Calculated properties

crystal  symmetry  case  theory  remark  result
titanium disulfide  I4_1/amd  Re substituting for Ti (Re(Ti)), 1 in 8  PBEsol+SOC  doubtful: the moment doesn't fit the electron count, so bands are partly filled on this k-mesh  net spin magnetic moment per cell 0.845 μ_B; largest single-site spin moment (m_max) 0.462 μ_B; maximum absolute m_orb over all atomic sites 0.074 μ_B
α-vanadium pentoxide  -  Rh substituting for vanadium (Rh(V)), 1 in 8  r²SCAN+D3(BJ)  -  net spin magnetic moment per cell 2 μ_B; largest single-site spin moment (m_max) 0.869 μ_B
beryllium selenide  P4/nmm  neutral vacant Be site (Va(Be)), 64-atom cell  HSE06+D3(BJ)  doubtful  net spin magnetic moment per cell 2 μ_B
germanium disulfide  P4_2/nmc  C substituting for S (C(S)), 1 in 16  PBEsol+D3  -  net spin magnetic moment per cell 2 μ_B; largest single-site spin moment (m_max) 0.514 μ_B
Ca2Ni2OF11  P1  far pair  DFT (PBEsol)  -  net spin magnetic moment per cell 2 μ_B; largest single-site spin moment (m_max) 0.756 μ_B; pairwise interaction energy ΔE_int (positive = repulsive) -0.011 eV
Pu2O2S  P-3m1  neutral Pu vacancy, 30-atom cell  DFT (PBEsol)  -  net spin magnetic moment per cell 52 μ_B; largest single-site spin moment (m_max) 4.147 μ_B
ScSCl  Pmmn  Sn substituting for Sc (Sn(Sc)), 1 in 8  vdW-DF-cx  doubtful  net spin magnetic moment per cell 0.342 μ_B; largest single-site spin moment (m_max) 0.078 μ_B
Ga5Al3As4Sb4  Cm  Sn substituting for Sb (Sn(Sb)) (site 1 of 4), 1 in 8  r²SCAN+D3(BJ)  doubtful: the moment doesn't fit the electron count, so bands are partly filled on this k-mesh  net spin magnetic moment per cell 0.556 μ_B; largest single-site spin moment (m_max) 0.079 μ_B